DFT results

amorphous In-Ga-Zn oxide (In:Ga:Zn = 1:3:2), O atom (bonded to 1 In, 1 Ga and 2 Zn; 2.91 Å from the defect) at interstitial H (charge -1; as a hydroxyl; nearest metals Ga at 2.4 Å, Zn at 2.7 Å, Ga at 2.9 Å, In at 3.1 Å and In at 3.2 Å) by HSE06 on r2SCAN geometries (remark: such values missed their lab check; a learned potential made the glass; metals trap two of the electrons, and in HSE06 such forms are almost never as stable as charge +1; includes a lasting rearrangement of the glass) → C_Q(¹⁷O) -2.55 MHz
amorphous SiO2 with 4.1 OH per nm², reaction [C4H7O2]* + Mo(CO)6 → [C4H7O2]Mo(CO)5* + CO at a full inhibitor layer of butanoic acid (bound by nPrCOOH + OH* → C4H7O2* + H2O; 3.4 per nm²), less one molecule per cell,, 1.45 nm² cell by HSE06-D3(BJ)//r2SCAN+rVV10 (remark: not checked against measurements; a higher saddle may lie on the way; an unconfirmed saddle; one patch of a glass that a learned potential made; the slab has a lower form) → saddle-point energy relative to the isolated reactants 0.56 eV, activation barrier from the adsorbed state 1.32 eV
amorphous InGaZnO4 of low density (4.75 g/cm³), O atom (neighbours Ga at 1.86 Å (which has 4 O), Zn at 1.91 Å (3 O), Ga at 2.05 Å (5 O); 2.7 Å from the defect) at interstitial H (charge 0; as H on metal; nearest metals Zn at 1.6 Å, Ga at 3.5 Å, Ga at 4.1 Å, Ga at 4.2 Å and In at 4.4 Å) by HSE06 on r2SCAN geometries (remark: a learned potential made the glass; this form is never the stable one in HSE06) → isotropic ¹⁷O hyperfine constant a$_{iso}$ -44.0 MHz, principal ¹⁷O hyperfine coupling constant of smallest magnitude -17.0 MHz, principal ¹⁷O HFCC (middle in magnitude) -17.0 MHz, principal value of A(¹⁷O) with the largest magnitude -97.0 MHz
reaction Rh(acac)3(g) + 3 AlH3(N(CH3)3)(g) → Rh(s) + 3 AlH2(acac)(g) + 3 N(CH3)3(g) + 3/2 H2(g), acac: acetylacetonate by RPBE//rev-vdW-DF2 (remark: this method missed its lab check, putting depositions too far uphill) → E$_{elec}$(products) − E$_{elec}$(reactants) -4.72 eV, thermodynamic driving force as ΔG of reaction at 200 °C, each gas at 1 bar -7.52 eV, thermodynamic driving force as ΔG of reaction at 300 °C, each gas at 1 bar -8.04 eV, thermodynamic driving force as ΔG of reaction at 400 °C, each gas at 1 bar -8.57 eV
4H-SiC (P63mc) with Ge on 0.781% of the Si sites (3.8×10²⁰ cm⁻³), periodic array of neutral dopants, site beside 4 C (hexagonal), at the undoped r2SCAN lattice, site symmetry 3m, no spin-orbit coupling by LAK on r2SCAN geometries (remark: not checked against measurements; another form is close in energy, and other methods may prefer it) → ratio of free-carrier concentration in the host bands to dopant concentration 0.00
alpha-Al2O3 [R-3c], Ca on Al's site, in its lowest form at each charge by HSE06 (remark: not checked against measurements) → relaxation volume ΔV$_{rel}$ of the 0 charge state 12.8 Å^3
N atom occupying the B lattice site of a freestanding h-BN single layer by r2SCAN+rVV10 (remark: not checked against measurements) → formation energy of the neutral defect, referenced to N$_2$ gas and α-B 6.72 eV, neutral defect formation energy (B-rich) 9.41 eV, neutral defect formation energy (N-rich) 4.04 eV
amorphous gallium-zinc oxide (1:5 Ga:Zn), O atom (neighbours Ga at 1.88 Å (which has 4 O), Zn at 2.01 Å (4 O), Zn at 2.06 Å (4 O), Zn at 2.17 Å (4 O)), defect-free quenched configuration #1 by HSE06 ΔSCF on r2SCAN geometries (remark: not checked against measurements; a learned potential made the glass) → oxygen 1s core-level binding energy minus its mean value in the film without defects -0.01 eV
TiO$_2$ in non-crystalline form, one Ar atom by rev-vdW-DF2 on r2SCAN+rVV10 geometries (remark: not checked against measurements; a learned potential made the glass; in some cells the gas only turns or shifts at the saddle, or the barrier is only a lower bound for its path, or a lower path may be missing, or what the saddle joins is unconfirmed, or the top is approximate, as no saddle converged) → median permeation barrier over 5 cells (highest point on the lowest-barrier path through the glass, relative to the free gas) 4.09 eV, median diffusion activation energy E$_D$ (5 cells, maximum along the most favourable pathway through the glass, measured from the most stable site) 3.09 eV
anatase TiO2 with 1 Be for Ti and 2 Ta for Ti in 8 formula units, lowest arrangement found, stress-free, space group P1, the ideal anatase cell's axes a ≤ b by r2SCAN+rVV10 (remark: not checked against measurements; includes local shifts around the defects) → mean polar off-centring of titanium along the a axis 0.014 Å, mean polar displacement Δ_Ti along b 0.028 Å, average polar shift of Ti in the c direction 0.015 Å
single boron atom on a perfect, unsupported hexagonal SiO$_2$ double layer, at its landing site by HSE06-D3(BJ) on r2SCAN+rVV10 geometries → total magnetic moment μ$_{tot}$ (spin contribution) 1 Bohr magnetons, calculated E$_g$ at Γ (84-atom periodic sheet) 2.90 eV
encounter complex in the gas-phase protolytic reaction of AlCl3 with HI yielding AlCl2I and HCl, multiplicity: singlet by r2SCAN-D4//ωB97X-D3(BJ) (remark: not checked against measurements) → enthalpy relative to the separated reactants at 298 K -33.7 kJ mol⁻¹
otherwise H-covered Si(001)-2×1 with rebonded SB steps, reaction Sb(CH3)3(g) → Sb(CH3)2* + CH3* (dissociative adsorption) at two neighbouring rebonded atoms at a step's foot (bare Si and bare Si), 4.73 nm² cell by transition-state theory on RPBE//r2SCAN+rVV10 (remark: r2SCAN+rVV10 missed its lab check on barriers) → log10 k$_{ads}$→TS (k in s⁻¹) at 800 °C 6.3, log10 k$_{ads}$→TS (k in s⁻¹) at 1000 °C 7.3
a free-standing (110) film of 8 cation layers cut from tetragonal (P42/nmc) Hf0.5Zr0.5O2, indexed on a 3.6 × 3.6 × 5.2 Å cell, Hf and Zr in alternate planes, bare by LDA on r2SCAN+rVV10 geometries (remark: not checked against measurements; it may have no barrier to the lower form; only metastable) → γ$_{surf}$ (mean of both faces) 2.1 J/m^2, ΔE$_{tot}$ w.r.t. the bulk P21/c phase 510.5 meV per cation, unsigned vacuum potential jump ΔV$_{vac}$ between opposite faces 0.01 eV
CaZn2Al2 [I4/mmm] by RPBE + Boltzmann transport (remark: the same calculation in r2SCAN missed its lab check) → phonon-limited electron mean free path at 295 K along the a axis, calculated as ρλ divided by the phonon-limited resistivity 13.3 nm, EMFP at 295 K, ∥ c (ρλ product / phonon-limited resistivity) 10.6 nm, current-weighted average electronic mean free path in the a direction at 295 K 14.3 nm, current-weighted electron MFP along c at 295 K 11.2 nm
orthorhombic NbNiB [Cmcm, no. 63], relaxed using the r2SCAN functional, c the shortest axis and b the longest by r²SCAN → areal ballistic conductance for transport normal to the (111) plane 0.522 ×10¹⁵ S/m²
cubic palladium (Pd) [Fm-3m, no. 225], one chlorine atom captured by a single vacancy, chlorine with 12 Pd in its first coordination shell by PBEsol on rescaled r2SCAN geometries (remark: not checked against measurements; run without spin, though r2SCAN would give the crystal moments) → E$_b$ of interstitial Cl to the vacancy (no ZPE, E$_b$ > 0 for attraction) 3.40 eV, E$_b$(Cl–vacancy) for interstitial Cl (positive = bound, incl. r²SCAN ZPE) 3.44 eV
cubic silicon carbide (SiC) [F-43m, no. 216], glide on (111) with slip vector 1/2[1-10], shuffle-type slip, interplanar direction extended by 3%, energy counted with the work against the fixed normal stress by r²SCAN → length of the slip vector, b 3.080 Å
Ga + Ta system (two neutral atoms in free space), lowest electronic state found, classical scattering, repulsive part of the potential, vs. center-of-mass energy by scalar-relativistic ωB97M-V (remark: not checked against measurements) → MTCS at 100 eV 4.50 Å², MTCS at 300 eV 2.86 Å², MTCS at 1000 eV 1.63 Å², MTCS at 3000 eV 0.918 Å²
BaSnO$_3$ in its perovskite form, coherently strained (001) film, biaxial ε$_∥$ = 0%, I4/mcm symmetry, referred to pseudocubic axes with b ≥ a by PBEsol (remark: the same calculation in r2SCAN+rVV10 missed its lab check; its symmetry isn't settled; the gap is narrow, which makes responses unsure; r2SCAN+rVV10 missed a lab check of how strain shifts anatase's soft mode) → proportion of the ionic dielectric response along a arising from the soft phonon 0.36, soft-mode fraction of the ionic dielectric constant along b 0.38, soft-mode share of the c-axis lattice permittivity 0.39
Pt(CH$_3$)$_2$(CO)/PtSi(011), Si-terminated, axes b < a < c by rev-vdW-DF2 (remark: some starts fell apart, so it may be short-lived) → net charge of the adsorbed species by Bader analysis -0.32 e, ΔΦ$_{ads}$ at an area of 1.58 nm² per adsorbate -0.26 eV, wavenumber of the stiffest harmonic adsorbate mode 3073 cm^-1
amorphous indium-zinc oxide (1:3 In:Zn), O atom (bonded to 1 In and 3 Zn at 1.95 to 2.25 Å), defect-free quenched configuration #2 by r2SCAN with semicore states (remark: such values missed their lab check; a learned potential made the glass) → C_Q(¹⁷O) -1.28 MHz
hexagonal SrPt$_3$Al$_2$ [P6/mmm, no. 191] by LAK (remark: not checked against measurements; the lattice has imaginary phonons at 295 K in one or more functionals) → Fermi surface area (both spin channels included) 20.0 Å⁻², average carrier speed at the Fermi level 10.6 ×10⁵ m/s, DOS at E$_F$ 0.242 states/(eV atom)
O vacancy with 2 added H atoms near the amorphous HfO$_2$/amorphous InGa$_3$Zn$_2$O$_8$ interface, d$_{int}$ = 1.4 Å (in a-InGa$_3$Zn$_2$O$_8$, from interface #1) by HSE06 (remark: one site in one model; one charge is only metastable; the passivant doesn't stay bonded at the defect; includes a wider rearrangement of the stack; this method missed its lab check) → Fermi level above the amorphous InGa$_3$Zn$_2$O$_8$ VBM at which charge states +4 and +3 have equal formation energy 5.45 eV, Fermi level above the amorphous InGa$_3$Zn$_2$O$_8$ VBM at which charge states +2 and +1 have equal formation energy 5.68 eV, Fermi level above the amorphous InGa$_3$Zn$_2$O$_8$ VBM at which charge states +2 and 0 have equal formation energy 4.04 eV
gas-phase dissociation TaEtCl3 → TaCl3 + C2H5 by r2SCAN-D4//ωB97X-D3(BJ) (remark: not checked against measurements; a ground state's spin is unsure) → bond strength (BDE, 0 K) 2.57 eV
gaseous SiCl2(NH3), name: amminedichlorosilicon by binary-encounter-Bethe (BEB) theory on Hartree-Fock orbitals with an ωB97M-V threshold (remark: not checked against measurements) → electron-impact TICS at 70 eV 12.8 Å², electron-impact TICS at 100 eV 12.2 Å², electron-impact TICS at 200 eV 9.29 Å², electron-impact TICS at 500 eV 5.29 Å², electron-impact TICS at 1000 eV 3.17 Å²
reaction W((CH3)3CN)2* → W((CH3)3CN)* + (CH3)3CN* on Si-terminated tetragonal WSi2(112) by harmonic transition-state theory on rev-vdW-DF2 (remark: this method missed its lab check on barriers; a much lower path may exist) → 200 °C forward rate constant, log10(k/s⁻¹) -4.5, 300 °C forward rate constant, log10(k/s⁻¹) -1.3, 400 °C forward rate constant, log10(k/s⁻¹) 0.9, log10 of the reverse rate coefficient in s⁻¹ per surface site at 300 °C, for unit coverages of the reacting species -2.0
the reaction Sc(Me-amd)* → Sc* + Me-amd* on Sc/Si-terminated ScSi(010) (axes c < a < b), Me-amd: N,N'-dimethylacetamidinate by harmonic transition-state theory on rev-vdW-DF2 (remark: this method missed its lab check on barriers; the program warned about an electronic state) → 200 °C forward rate constant, log10(k/s⁻¹) -2.2, 300 °C forward rate constant, log10(k/s⁻¹) 0.5, 400 °C forward rate constant, log10(k/s⁻¹) 2.3, log10 of the reverse rate coefficient in s⁻¹ per surface site at 300 °C, for unit coverages of the reacting species 8.5
P21/c monoclinic phase of HfO$_2$ with Sr dopants at 3.12% of cation sites and charge-neutralizing O vacancies at 1.56% of sites, ε$_{xx}$ = ε$_{yy}$ = -2% referred to the polar phase's (111) plane, this phase's own lowest-energy orientation, one SQS realization, Hf$_{31}$SrO$_{63}$ by r2SCAN+rVV10 (remark: the monoclinic phase is strongly distorted) → mean Sr charge state from Bader partitioning, positive for electron loss 1.59 e, mean Hf charge state from Bader partitioning, positive for electron loss 2.72 e, mean O charge state from Bader partitioning, positive for electron loss -1.36 e
single Pd adatom on suspended graphene with a tetravacancy made by removing one C atom and its three neighbours, each of its 6 edge atoms terminated by one H by r2SCAN+rVV10 (remark: this method missed its lab check) → binding energy at the most stable site, relative to the free atom (positive = bound) 2.31 eV, transition-state energy for penetration relative to the free atom -1.83 eV, energy relative to bulk Pd at its deepest site 2.13 eV, energy relative to bulk Pd at the transition state for passing through 2.61 eV, energy at the most stable site relative to an adatom on the pristine sheet -0.79 eV, transition-state energy of through-layer migration, adatom on the pristine layer as reference -0.31 eV
baddeleyite-type hafnium oxide, interstitial hydrogen atom complexed with an interstitial hydrogen atom, charge +1, spin 1/2, about C1 symmetry, nucleus: Hf with 7 O at 2.05 to 2.26 Å, 5.64 Å from the atom with the most spin by HSE06 (remark: hardly checked against measurements for such a metal; this charge is never the stable one; the orbital term is left out, and may be large; the isotropic part lacks core polarization) → isotropic hyperfine coupling constant of ¹⁷⁷Hf 15.5 MHz, ¹⁷⁷Hf dipolar HFC A$_{dip}$ (A∥ = A$_{iso}$ + 2A_dip) -0.39 MHz
amorphous indium-gallium oxide (1:2 In:Ga), Ga atom (neighbours O at 1.86, 1.87, 1.88, 1.94 and 2.35 Å; nearest metal Ga at 3.10 Å; 2.8 Å from the defect) at interstitial H (charge 0; as H on metal; nearest metals Ga at 2.0 Å, Ga at 2.7 Å, Ga at 2.8 Å, Ga at 3.0 Å and Ga at 3.1 Å) by HSE06 on r2SCAN geometries (remark: a learned potential made the glass; this method's Ga and In couplings were 30 to 70% too small in two measured radicals; the isotropic part lacks core polarization; this form is never the stable one in HSE06) → isotropic ⁶⁹Ga hyperfine interaction A$_{iso}$ -17.0 MHz, smallest-magnitude ⁶⁹Ga A-tensor principal value -15.8 MHz, intermediate-magnitude principal component of the gallium-69 hyperfine interaction -17.5 MHz, principal ⁶⁹Ga HFCC (largest in magnitude) -17.5 MHz